{"compound": "reaction Ru(C2H5)Cp(CO)2* → Ru(cyclo[CCHCHCHCH])(C2H5)(CO)2* + H* on Ru(0001) precovered with 3.8 NH per nm²", "system": "lateral cell area: 1.59 nm²", "method": "harmonic transition-state theory on rev-vdW-DF2", "remark": "this method missed its lab check on clean surfaces' barriers; the barrier may be too high, as the path starts above the reactants' lowest state; may be too fast, as any rise to the separated fragments isn't counted", "base-10 logarithm of the forward reaction rate constant in s⁻¹ at 200 °C": 9.3, "base-10 logarithm of the forward reaction rate constant in s⁻¹ at 300 °C": 10.0, "base-10 logarithm of the forward reaction rate constant in s⁻¹ at 400 °C": 10.4, "log10(s_r) at 300 °C, with s_r the reactive sticking coefficient without blocking by the layer": 0.0}